* unimolecular decomposition of Co(O)H(g) to CoH(g) and O(g): ωB97M-V//ωB97X-D3(BJ) (remark: not checked against measurements; unsure, as CCSD(T) disagrees) D_0 3.65 eV
* reaction Al(OH)₂(g) → Al(OH)(g) + OH(g): CCSD(T)//ωB97X-D3(BJ) (remark: not checked against measurements) D_0 3.36 eV